Simulation summary

## uncovered (111) face of rhodium, F atom (bonded to 2 Rh of the surface) of reacted ClF3 (split into Cl (on Rh) and 3 × F (on Rh)), adsorption density 1.01 nm⁻²
r²SCAN+rVV10 results
remark: other products may be lower
minimum adsorbate–substrate bond length d(F–Rh): 2.12 Å
maximum F–Rh bond distance to the substrate: 2.13 Å
height h above the top non-H atom of the adsorbate-free slab: 1.6 Å